Task: estimate the AM05 result for BaNi$_2$P$_2$ (I4/mmm) (pressure: 1.5 GPa).
Answer: DOS near E$_F$ (about ±0.2 eV) 0.718 states/eV per atom

Q: What does GGA-PBEsol give for BiAlF$_6$ (R$\bar{3}$) (pressure: 4 GPa) (remark: without LO-TO splitting)?
A: The highest optical phonon frequency at Γ is 584 cm^-1.

Task: estimate the PET-OMat-S (machine-learned potential) result for SnPb3S3Se (Cm).
Answer: highest zone-center phonon frequency of the computed cell 206.3 cm^-1

Task: estimate the r²SCAN result for Pb$_2$Zn$_3$CdO$_6$ (C2).
Answer: m$_h$* (harmonic average over directions) 0.923 m_e